Simulation summary

rocksalt titanium mononitride in Fm$\bar{3}$m, No. 225 | vdW-DF2 | magnetic moment 0.00 μB per atom
BaNd2CuO5 in P4/mbm | HSEsol (remark: 4f moments left out) | spin moment of Cu 0.68 μB
CeRhAs in Pnma, No. 62 | AM05 | isotropic shear modulus 38.8 GPa | isotropic Young's modulus 104 GPa | isotropic Poisson's ratio 0.337 | elastic constant C11 85.5 GPa | elastic constant C12 77.2 GPa | elastic constant C13 107 GPa
sulvanite Cu$_3$VS$_4$ in P$\bar{4}$3m, No. 215 | RPBE (remark: the highest polar mode's) | TO phonon at Γ 428 cm⁻¹